ZrNi2Zn3 [P6/mmm]
functional: DFT (r2SCAN)
theoretical VBM–CBM gap: 0.00 eV